Computed values

MACE-MPA-0 (machine-learned potential) run on TiTbSi(100) surface (P4/nmm), thickness t = 6.0 Å finished: E_surf = 1.5 J m-2
PBEsol run on pyroxene-type GaBiO3(001) surface, thickness t = 19.8 Å finished: E_surf = 1.3 J m-2
EAM (force field) run on Al8Au(001) surface (I4/mmm), thickness t = 8.0 Å finished: E_surf = 0.9 J m-2
r2SCAN run on ZrNiCuAl (P-6m2), (11-20) surface, 10.3 Å film finished: E_surf = 2.1 J m-2
HSE06 run on SnCuPt4(100) surface (C2/m), thickness t = 4.4 Å (remark: doubtful: it includes the strain energy of another functional's geometry) finished: E_surf = 1.4 J m-2
HSE12s run on ZnRu2O6(001) surface (P4_2/mnm), thickness t = 9.1 Å (remark: doubtful: it includes the strain energy of another functional's geometry) finished: E_surf = 0.1 J m-2
MACE-MPA-0 (machine-learned potential) run on La3Bi2S (P-3m1), (11-20) surface, 4.5 Å film finished: E_surf = 0.7 J m-2
AM05 run on NiCu (I41/amd), (001) surface, 15.7 Å film (remark: doubtful: it includes the strain energy of another functional's geometry) finished: E_surf = 2.6 J m-2